Compound	Symmetry	Case	Method	Remark	Vacuum work function [eV]
(100) HfTaGe surface	P4/nmm	thickness t = 9.5 Å	rev-vdW-DF2	-	4.37
IrRhGe4	I41/amd	(110) surface, 4.2 Å film	DFT (PBEsol)	-	4.74
RhPtPd4	C2/m	(001) surface, 12.6 Å film	r2SCAN meta-GGA	-	4.90
(100) LaPd₂Ga₂ surface	P4/nmm	thickness t = 6.6 Å	DFT (PBEsol)	-	3.82
(010) Sn₅Se₄ surface	P2₁/c	thickness t = 5.7 Å	HSE06 hybrid DFT	-	4.60
Ba2CaTaO6	C2/m	(010) surface, 5.9 Å film	HISS	-	6.31
Y2SnC	P63/mmc	(10-10) surface, 9.3 Å film	DFT (PBEsol)	-	3.05
(112̄0) TiTa₂Ru₄Al surface	R3̄m	thickness t = 8.7 Å	r²SCAN+SOC	-	4.65
HgI2	-	neutral I vacancy (site 1 of 3) in a sheet, 24-atom cell	DFT (PBEsol)	doubtful	4.30
(110) TiPd₂Zn₃ surface	P4mm	thickness t = 9.0 Å	r2SCAN meta-GGA	-	4.55
(001) vanadium(III) oxyfluoride surface	Pnma	thickness t = 10.3 Å	DFT (PBEsol)	-	4.93
(101) VPt₃Zn₂ surface	P4/mmm	thickness t = 10.7 Å	HSE06 hybrid DFT	-	4.77